With r2SCAN meta-GGA, we obtain for the (10-10) surface of Y7Rh3 [P63mc] (ending in Y over 2 Y) a displacement of surface yttrium atoms away from the middle of the slab of -0.03 Å. With r2SCAN meta-GGA, we obtain for the (111̄) surface plane of BaCoN₃ [C2/m, no. 12] (top layer N, then N and N) a displacement of surface nitrogen atoms away from the middle of the slab of -0.29 Å.